| Compound | Space group | Method | Result |
|---|---|---|---|
| TaNbC | P3m1 | DFT-r2SCAN | elastic stiffness C11 462 GPa; elastic stiffness C12 162 GPa; elastic stiffness C13 135 GPa; elastic stiffness C33 488 GPa; elastic stiffness C44 110 GPa; elastic stiffness C14 -43.1 GPa |
| ZrSiAs$_{2}$ | #6 | DFT-r2SCAN | elastic stiffness C11 171 GPa; elastic stiffness C12 74.6 GPa; elastic stiffness C13 55.4 GPa; elastic stiffness C22 215 GPa; elastic stiffness C23 51.9 GPa; elastic stiffness C33 227 GPa |
| Zr$_{4}$Ni$_{2}$S | #12 | DFT-r2SCAN | elastic stiffness C11 159 GPa; elastic stiffness C12 108 GPa; elastic stiffness C13 109 GPa; elastic stiffness C22 219 GPa; elastic stiffness C23 89.0 GPa; elastic stiffness C33 206 GPa |
| Sc$_{4}$Ni$_{3}$Pt | #166 | DFT-r2SCAN | elastic stiffness C11 190 GPa; elastic stiffness C12 94.9 GPa; elastic stiffness C13 89.2 GPa; elastic stiffness C33 193 GPa; elastic stiffness C44 45.3 GPa; elastic stiffness C14 -4.5 GPa |
| Cu3AuS2 | P1 | DFT-r2SCAN | elastic stiffness C45 -13.9 GPa; elastic stiffness C46 -5.0 GPa; elastic stiffness C56 4.6 GPa |
| Zr$_{6}$AuAl | #123 | DFT-r2SCAN | elastic stiffness C11 153 GPa; elastic stiffness C12 83.4 GPa; elastic stiffness C13 89.3 GPa; elastic stiffness C33 154 GPa; elastic stiffness C44 55.1 GPa; elastic stiffness C66 49.8 GPa |
| SrYCuSe$_{2}$S | #63 | DFT-r2SCAN | elastic stiffness C44 18.1 GPa; elastic stiffness C55 34.7 GPa; elastic stiffness C66 43.2 GPa |
| SrCuGa | #198 | DFT-r2SCAN | elastic stiffness C11 66.8 GPa; elastic stiffness C12 44.3 GPa; elastic stiffness C44 24.0 GPa |
| Co$_{6}$Al$_{19}$ | #12 | DFT-r2SCAN | elastic stiffness C44 52.0 GPa; elastic stiffness C55 87.8 GPa; elastic stiffness C66 61.5 GPa; elastic stiffness C15 11.4 GPa; elastic stiffness C25 6.5 GPa; elastic stiffness C35 -2.0 GPa |
| HfTi2Fe9 | R-3m | DFT-r2SCAN | elastic stiffness C11 292 GPa; elastic stiffness C12 97.5 GPa; elastic stiffness C13 83.9 GPa; elastic stiffness C33 309 GPa; elastic stiffness C44 83.1 GPa; elastic stiffness C14 11.3 GPa |
| HfVB$_{2}$ | #38 | DFT-r2SCAN | elastic stiffness C44 187 GPa; elastic stiffness C55 194 GPa; elastic stiffness C66 222 GPa |
| C$_{9}$H$_{9}$Br$_{3}$N$_{2}$O$_{3}$ | #2 | r²SCAN+rVV10 | elastic stiffness C11 41.7 GPa; elastic stiffness C12 13.6 GPa; elastic stiffness C13 7.4 GPa; elastic stiffness C22 23.8 GPa; elastic stiffness C23 8.4 GPa; elastic stiffness C33 14.2 GPa |
| Sr2PdMoO6 | C2/m | DFT-r2SCAN | elastic stiffness C44 78.2 GPa; elastic stiffness C55 15.5 GPa; elastic stiffness C66 19.6 GPa; elastic stiffness C15 -6.6 GPa; elastic stiffness C25 -4.6 GPa; elastic stiffness C35 7.0 GPa |
| C$_{4}$H$_{12}$AgNS$_{5}$ | #9 | r²SCAN+rVV10 | elastic stiffness C44 6.1 GPa; elastic stiffness C55 6.7 GPa; elastic stiffness C66 3.7 GPa; elastic stiffness C15 0.1 GPa; elastic stiffness C25 0.5 GPa; elastic stiffness C35 1.1 GPa |
| Pd$_{6}$Au$_{5}$Sb | #71 | DFT-r2SCAN | elastic stiffness C11 207 GPa; elastic stiffness C12 143 GPa; elastic stiffness C13 110 GPa; elastic stiffness C22 182 GPa; elastic stiffness C23 157 GPa; elastic stiffness C33 205 GPa |
| GdNi$_{12}$B$_{6}$ | #166 | DFT-r2SCAN | elastic stiffness C11 356 GPa; elastic stiffness C12 148 GPa; elastic stiffness C13 138 GPa; elastic stiffness C33 353 GPa; elastic stiffness C44 112 GPa; elastic stiffness C14 -20.9 GPa |